Computed values

r2SCAN-D4//ωB97X-D3(BJ) gives cleavage of the HfClBr2–Cl bond in gas-phase HfCl2Br2 (remark: not checked against measurements) a ΔE_diss(0 K) of 5.24 eV. ωB97M-V//ωB97X-D3(BJ) predicts that cleavage of the ZnBr–F bond in gas-phase ZnFBr (remark: not checked against measurements) has a ΔE_diss(0 K) of 5.13 eV. PBE0-D3(BJ)//ωB97X-D3(BJ) gives the gas-phase dissociation GeMe3(OCH2CF3) → GeMe3 + OCH2CF3 (remark: not checked against measurements) a ΔE_diss(0 K) of 3.97 eV. ωB97M-V//ωB97X-D3(BJ) gives the gas-phase dissociation SeH(OtBu) → SeH + OtBu (remark: not checked against measurements) a ΔE_diss(0 K) of 2.16 eV. ωB97M-V//ωB97X-D3(BJ) predicts that the gas-phase dissociation FeCpCl(CO) → FeCp(CO) + Cl (remark: not checked against measurements; a ground state's spin is unsure) has a ΔE_diss(0 K) of 3.45 eV. PBE0-D3(BJ)//ωB97X-D3(BJ) predicts that cleavage of the SiF2(OCH2CF3)–F bond in gas-phase SiF3(OCH2CF3) (remark: not checked against measurements) has a ΔE_diss(0 K) of 6.72 eV. r2SCAN-D4//ωB97X-D3(BJ) predicts that the gas-phase dissociation BMeBr2 → BBr2 + CH3 (remark: not checked against measurements) has a ΔE_diss(0 K) of 4.11 eV. PBE0-D3(BJ)//ωB97X-D3(BJ) gives the gas-phase dissociation SiH2(SMe2) → SiH2 + Me2S (remark: not checked against measurements) a ΔE_diss(0 K) of 1.31 eV. CCSD(T)//ωB97X-D3(BJ) gives the gas-phase dissociation GeMe(OH)2 → Ge(OH)2 + CH3 (remark: not checked against measurements) a ΔE_diss(0 K) of 0.96 eV. B2GP-PLYP-D3(BJ)//ωB97X-D3(BJ) predicts that the gas-phase dissociation RhCp(PH3) → RhCp + PH3 (remark: not checked against measurements; a ground state's spin is unsure) has a ΔE_diss(0 K) of 1.69 eV. PBE0-D3(BJ)//ωB97X-D3(BJ) gives the gas-phase dissociation SiEt(NMe2) → Si(NMe2) + C2H5 (remark: not checked against measurements) a ΔE_diss(0 K) of 2.75 eV. B2GP-PLYP-D3(BJ)//ωB97X-D3(BJ) predicts that the gas-phase dissociation SiMe3(NHMe) → SiMe2(NHMe) + CH3 (remark: not checked against measurements) has a ΔE_diss(0 K) of 3.79 eV. r2SCAN-D4//ωB97X-D3(BJ) predicts that cleavage of the NbCl5–CO bond in gas-phase NbCl5(CO) (remark: not checked against measurements) has a ΔE_diss(0 K) of 0.38 eV. B2GP-PLYP-D3(BJ)//ωB97X-D3(BJ) predicts that cleavage of the HfH2–H bond in gas-phase HfH3 (remark: not checked against measurements) has a ΔE_diss(0 K) of 3.16 eV. B2GP-PLYP-D3(BJ)//ωB97X-D3(BJ) gives the gas-phase dissociation SnMe3(CF3) → SnMe3 + CF3 (remark: not checked against measurements) a ΔE_diss(0 K) of 3.01 eV. ωB97M-V//ωB97X-D3(BJ) predicts that the gas-phase dissociation PtCp(OH) → Pt(OH) + Cp (remark: not checked against measurements) has a ΔE_diss(0 K) of 3.28 eV. PBE0-D3(BJ)//ωB97X-D3(BJ) gives the gas-phase dissociation CH2=C=O → CHCO + H (parent molecule: ketene) (remark: not checked against measurements) a ΔE_diss(0 K) of 4.39 eV. r2SCAN-D4//ωB97X-D3(BJ) predicts that the gas-phase dissociation RhCp(CO)(PH3) → Rh(CO)(PH3) + Cp (remark: not checked against measurements) has a ΔE_diss(0 K) of 3.66 eV. ωB97M-V//ωB97X-D3(BJ) gives bond scission in a free Ga(SH) molecule yielding Ga and SH (remark: not checked against measurements) a ΔE_diss(0 K) of 3.53 eV. r2SCAN-D4//ωB97X-D3(BJ) gives the gas-phase dissociation AlMe3(PH3) → AlMe2(PH3) + CH3 (remark: not checked against measurements) a ΔE_diss(0 K) of 3.18 eV. r2SCAN-D4//ωB97X-D3(BJ) gives cleavage of the SF2–O bond in gas-phase SOF2 (remark: not checked against measurements) a ΔE_diss(0 K) of 5.77 eV. r2SCAN-D4//ωB97X-D3(BJ) gives the gas-phase dissociation Zn(SiMe3)2 → Zn(SiMe3) + SiMe3 (remark: not checked against measurements) a ΔE_diss(0 K) of 2.52 eV. ωB97M-V//ωB97X-D3(BJ) gives cleavage of the SeO(OH)–OH bond in gas-phase SeO(OH)2 (remark: not checked against measurements) a ΔE_diss(0 K) of 2.84 eV. PBE0-D3(BJ)//ωB97X-D3(BJ) predicts that the gas-phase dissociation ZrCl2(OiPr) → ZrCl2 + OiPr (remark: not checked against measurements) has a ΔE_diss(0 K) of 5.19 eV.